DFT results

adsorbate-free m-HfO2(001), etch step CH2F2(g) → CH2F (on 1 Hf and 1 O) + F (on 2 Hf) (CH2F2 breaking its C-F bond), 1.06 nm² cell by ωB97M-V//r2SCAN+rVV10 (remark: not checked against measurements; the surface is metastable, as it has a lower form) => reaction barrier with respect to the adsorbed reactant 1.16 eV, ETS relative to the separated reactants 0.34 eV, barrier height for the reverse reaction 3.84 eV
CHCCHCO adsorbed on Ru(10-11) by detailed balance with unit sticking on rev-vdW-DF2 (remark: this method missed its lab check on binding energies) => log10(k_des/s⁻¹) at 200 °C -35.1, log10(k_des/s⁻¹) at 300 °C -25.4, log10(k_des/s⁻¹) at 400 °C -18.7
alpha-quartz SiO2, Al(Si)-As(Si) associate, charge -1, spin 1/2, about C1 symmetry, nucleus: O with 1 Si at 1.61 Å and 1 As at 1.84 Å, 1.84 Å from the atom with the most spin by DD-PBE0 on HSE06 geometries (remark: this charge is never the stable one) => isotropic ¹⁷O hyperfine constant A_iso -146 MHz, b(¹⁷O) in A∥ = a + 2b -37.6 MHz, e²qQ/h for ¹⁷O -5.96 MHz, net unpaired spin inside the atomic Voronoi polyhedron 0.217 electrons
reaction CH3* → CH2* + H* on Al-terminated RuAl(100) precovered with 7.4 CH3 per nm², 1.07 nm² cell by RPBE//rev-vdW-DF2 (remark: not checked against measurements; the layer rearranges into a higher form than its reference, and a lower one may exist) => reaction energy for separately adsorbed reactants and products 0.60 eV
interstitial hydrogen in amorphous indium gallium oxide (In:Ga = 3:1), charge -1, with H bonded to In at 1.84 Å, In at 2.15 Å, In at 2.30 Å, and 2.34 Å from the nearest O by DFT-r2SCAN (remark: a learned potential made the glass; this method's wavenumbers just missed their lab check) => highest harmonic vibrational frequency of H 1430 cm^-1, H Bader charge -0.47 e
wurtzite GaN alloyed with La at 16.7% of the cation sites, (0001) film at 0% biaxial strain, one quasi-random Ga40La8N48 cell, uniform polarization reversal through the layered hexagonal structure by r2SCAN+rVV10 (remark: not checked against measurements) => switching barrier Eb 448.9 meV per formula unit, energy of the switched state relative to the initial state, with the dopant sites unchanged 10.1 meV per formula unit, switched charge density along c divided by two (Ps) 120.3 μC/cm²
gas-phase dissociative electron attachment e⁻ + TeH(SMe) → TeH + SMe⁻ by B2GP-PLYP-D3(BJ)//ωB97X-D3(BJ) (remark: not checked against measurements) => 0 K thermochemical threshold energy 0.30 eV
the reaction cyclo[C(CH2CH3)(SiCl2)CHCHCHCH]* → (EtCp)* + SiCl2* on Ru/Si-terminated CsCl-type RuSi(110) by harmonic transition-state theory on RPBE//rev-vdW-DF2 => decadic logarithm of the forward rate coefficient in s⁻¹ at 200 °C 5.2, decadic logarithm of the forward rate coefficient in s⁻¹ at 300 °C 6.7, decadic logarithm of the forward rate coefficient in s⁻¹ at 400 °C 7.9, log10 kb (s⁻¹ per site, unit coverages) at 300 °C 4.3
gas-phase dissociative electron attachment e⁻ + Te(OH)(OEt) → Te(OEt) + OH⁻ by r2SCAN-D4//ωB97X-D3(BJ) (remark: not checked against measurements) => 0 K thermochemical threshold energy 1.15 eV
a-Si3N4 with 4.3 NH2/nm² and 4.3 NH/nm², reaction NH2* + EtSH → SEt* + NH3 (EtSH = ethanethiol), 1.16 nm² cell, gas at 10 Pa by transition-state theory on ωB97M-V//r2SCAN+rVV10 (remark: r2SCAN+rVV10 missed its lab check on sticking probabilities; its edge-sharing tetrahedra may be unusually reactive; one patch of a glass that a learned potential made; the slab has a lower form) => log10 of the site-normalized net reaction rate in s⁻¹ at 150 °C, with competing channels neglected -7.9, log10 of the site-normalized net reaction rate in s⁻¹ at 250 °C, with competing channels neglected -6.5, log10 of the site-normalized net reaction rate in s⁻¹ at 350 °C, with competing channels neglected -5.5, log10 of the site-normalized net reaction rate in s⁻¹ at 450 °C, with competing channels neglected -4.8
F at the asymmetric 31° grain boundary (-5 -3 4)/(-3 2 1) in θ-CuAl2, lowest arrangement found, 3.63 solute atoms per nm² by DFT-PBEsol (remark: not checked against measurements; the solute changed the boundary's structure; may depend on the cell's size) => average ΔE_seg per solute relative to the lowest-energy bulk site in CuAl2 (negative values favor segregation) -0.54 eV
non-crystalline TiO2 with 4.1 surface OH groups per square nanometer, reaction O-H* + HfCl4 → O-HfCl3* + HCl, 1.46 nm² cell by r2SCAN+rVV10 (remark: not checked against measurements; one patch of a glass that a learned potential made) => final-state energy with products adsorbed, relative to reactants at infinite separation -1.64 eV, overall energy change of reaction from isolated reactants to isolated products -1.10 eV, ΔE_des (gaseous product) 0.54 eV
C vacancy near the interface of SiO2 on 4H-SiC(11-20), 3.8 Å into the 4H-SiC from interface 2, at a site bonded to 4 Si by DFT-HSE06 (remark: one site in one model; a metastable level; includes a wider rearrangement of the stack; the carrier is trapped on other atoms nearby; this method missed its lab check; includes rebonding) => ε_vert(-1 → -2) − E_VBM of 4H-SiC 3.30 eV, E_relax after vertical transition (-1 → -2) 0.73 eV, ε_vert(-2 → -1) − E_VBM of 4H-SiC 2.01 eV, E_relax after vertical transition (-2 → -1) 0.56 eV, total mass-weighted displacement, -1/-2 4.5 amu^½ Å
the reaction Ti(CH3CH(CH3)O)2N* + H* → Ti(CH3CH(CH3)O)N* + CH3CH(CH3)OH* on N/Ti-terminated TiN(100) by r2SCAN+rVV10//rev-vdW-DF2 (remark: this method puts whole depositions too far uphill) => reaction energy for separately adsorbed reactants and products 1.90 eV
zincblende GaAs, V(Ga)-H(i) associate, charge -1, spin 1/2, about Cs symmetry, nucleus: As with 4 Ga at 2.45 to 2.47 Å, 4.15 Å from the atom with the most spin, mean of 2 alike by r2SCAN on HSE06 geometries (remark: probably depends on the cell's size; rough, as it's sensitive to the k-mesh) => CQ(⁷⁵As) 9.03 MHz
the reaction CH3NHCH2* → CH3NHCH* + H* on Si-terminated CoSi2(111) by harmonic transition-state theory on r2SCAN+rVV10//rev-vdW-DF2 (remark: the same calculation in rev-vdW-DF2 missed its lab check on barriers) => decadic logarithm of the forward rate coefficient in s⁻¹ at 200 °C 9.1, decadic logarithm of the forward rate coefficient in s⁻¹ at 300 °C 10.0, decadic logarithm of the forward rate coefficient in s⁻¹ at 400 °C 10.6, log10 kb (s⁻¹ per site, unit coverages) at 300 °C 9.9
InGaZnO4:W (R3m, 25% substitution on the In site, [W] = 3.1×10²¹ cm⁻³), crystal with Ga and Zn in separate layers, periodic array of neutral dopants, at the undoped r2SCAN lattice, no spin-orbit coupling by DFT-r2SCAN (remark: the same calculation in HSE06 missed its lab check; dopant states pin the Fermi level, so the carrier count is an estimate) => c-axis optical effective mass of the undoped host at the same electron density in the rigid-band approximation 0.377 m0, optical mass tensor component normal to c for undoped host bands rigidly filled to the same electron density 0.373 m0
Si(100)-(2×1), with one H on each dimer atom, carrying the product of Si-H* + RuCpEt(CO)2 → Si-RuEt(CO)2* + CpH, H2 adsorbed, 1.18 nm² cell by r2SCAN+rVV10 (remark: includes a rearrangement of the surface) => Δμz of the cell on adsorption, with z along the outward normal and positive meaning positive end outward 0.68 e Å, zero-point vibrational energy correction to E_ads 0.13 eV, adsorption entropy ΔS_ads at 250 °C and 1 bar, harmonic approximation -121 J/(mol K)
Nb in the Mo Σ17 (530)[001] symmetric tilt GB (bcc), substituting for Mo 3.0 Å from the boundary plane, one solute atom per 0.87 nm² by DFT-r2SCAN (remark: this method missed its lab check) => dopant or impurity segregation energy, bulk Mo substitutional site as zero (negative if trapped) -0.02 eV
interstitial H in amorphous In-Ga-Zn-O with an In:Ga:Zn atomic ratio of 1:2:1, 171-atom sample no. 2 by HISS (remark: a learned potential made the glass; not checked against measurements) => E_CBM − ε(+1/-1) for the lowest-energy site at each q (hydride only at q = -1) -0.44 eV, energy separation EC − ET for the +1/-1 transition between the lowest-energy sites of the two charge states -0.19 eV
W on Ga's site near the interface of amorphous HfO2 on amorphous InGaZnO4, 2.8 Å into the amorphous InGaZnO4 from interface 1 by DFT-HSE06 (remark: one site in one model; a metastable level; the glass itself may hold the carrier; this method missed its lab check) => E(+2/+1) − EV, with EV of amorphous InGaZnO4 2.53 eV
wurtzite AlN alloyed with Nd at 16.7% of the cation sites, stress-free, one quasi-random Al40Nd8N48 cell, single domain by DFT-PBEsol (remark: not checked against measurements) => elastic stiffness coefficient c11 (Voigt notation) 282 GPa, elastic stiffness coefficient c12 (Voigt notation) 130 GPa, elastic stiffness coefficient c13 (Voigt notation) 108 GPa, elastic stiffness coefficient c33 (Voigt notation) 284 GPa, elastic stiffness coefficient c44 (Voigt notation) 78 GPa
the reaction IrH(PF3)2* → IrH(PF3)* + PF3* on Ir(111) by RPBE//rev-vdW-DF2 (remark: this method puts whole depositions too far uphill) => reaction energy for separately adsorbed reactants and products -0.05 eV
B-Ta2O5 [C2/c, #15], Cd(Ta) center by DFT-r2SCAN => shortest Cd–O bond length, q = -2 2.15 angstrom, distance of the Cd atom from the lattice site, charge -2 0.09 angstrom, shortest Cd–O bond length, q = -3 2.13 angstrom, distance of the Cd atom from the lattice site, charge -3 0.08 angstrom
amorphous oxide with a metal composition of In:Ga:Zn = 5:1:3, In atom (neighbours O at 2.03, 2.03, 2.09, 2.34 and 2.40 Å; nearest metal Ga at 3.03 Å; 3.08 Å from the defect) at interstitial H (charge +1; as a hydroxyl; nearest metals Zn at 2.4 Å, In at 2.7 Å, In at 2.9 Å, In at 2.9 Å and In at 2.9 Å) by DFT-r2SCAN (remark: such values missed their lab check, which had only other elements; a learned potential made the glass; includes a lasting rearrangement of the glass) => ¹¹⁵In C_Q 360 MHz, electric-field-gradient (EFG) asymmetry η 0.64
gaseous BiMe2(hmds), hmds: bis(trimethylsilyl)amido by PBE0-D3(BJ) => coordination bond length Bi-C, central atom to ligand 2.252 angstrom, coordination bond length Bi-N, central atom to ligand 2.175 angstrom, IAO charge on the central Bi 0.90 e, QTAIM atomic charge q(Bi) at the central atom 1.18 e
dissociation of adsorbed AlH2(acac) into adsorbed AlH2 and adsorbed acac on Al/Ni-terminated NiAl(110), acac: acetylacetonate by optB88-vdW//rev-vdW-DF2 (remark: this method puts whole depositions too far uphill) => reaction energy for separately adsorbed reactants and products 0.98 eV
gas-phase dissociative ionization e⁻ + GaMe(OH)2 → GaMe(OH) + OH⁺ + 2 e⁻ by PBE0-D3(BJ)//ωB97X-D3(BJ) (remark: not checked against measurements) => 0 K thermochemical threshold energy 17.27 eV
h-BN-like GaN with 33.3% In substitution on the cation sublattice, layers constrained to be planar, clamped to the wurtzite phase's (0001) plane at -3% biaxial strain, one quasi-random Ga32In16N48 cell by HSE06 on r2SCAN+rVV10 geometries (remark: not checked against measurements) => highest occupied eigenvalue with the wurtzite film's set to zero (anion alignment) -0.27 eV, lowest unoccupied eigenvalue with the wurtzite film's set to zero (anion alignment) -0.46 eV
amorphous oxide of In and Zn in the atomic ratio 1:3, O atom (neighbours In at 2.05 Å (which has 4 O), Zn at 2.12 Å (4 O), Zn at 2.14 Å (5 O), Zn at 2.19 Å (5 O); 2.74 Å from the defect) at an O vacancy (charge 0; the missing O was bonded to 1 In and 3 Zn; nearest metals In at 1.7 Å, Zn at 1.8 Å, Zn at 1.9 Å, Zn at 2.3 Å and Zn at 3.4 Å), 1 eV broadening, energy scale calibrated to ZnO's measured peak by LAK with a full core hole on r2SCAN geometries (remark: not checked against measurements; a learned potential made the glass) => O K-edge σ_abs at peak 1 of 4 0.84 Mb, X-ray absorption cross-section σ at the 2nd of 4 O K-edge peaks 0.83 Mb, O K-edge XAS peak height (absolute cross section, 3rd of 4 peaks) 0.73 Mb, peak absorption cross section σ_peak at the oxygen K edge (4th peak out of 4) 0.32 Mb
gas-phase reaction MoO2(acac)2 + H2 → MoO2H(acac) + Hacac, acac: acetylacetonato by PBE0-D3(BJ) (remark: not checked against measurements) => ΔH_298K for the reaction 99.0 kJ/mol, ΔrS(298 K, 1 bar) 97 J/(mol K)
aniline adsorbed on GaN(0001), with NH2 on three in four of the top Ga atoms and NH3 on the rest, coverage 0.95 per nm², intact by r2SCAN+rVV10 (remark: the slab has an unscreened polarization field) => substrate deformation energy E_def,sub 0.02 eV, adsorbate contribution to the deformation energy 0.01 eV, interaction energy between the deformed adsorbate and the deformed surface -0.70 eV, Ec^nl contribution to E_ads -0.36 eV